DFT results

cubic Cs2SCl6 (space group Fm-3m, no. 225)
functional: G0W0 from r2SCAN, before the exciton
calculated Eg (G0W0, no excitonic correction): 3.94 eV

Ga2MoO6 (space group P42/mnm)
functional: G0W0 from r2SCAN, before the exciton
calculated Eg (G0W0, no excitonic correction): 2.03 eV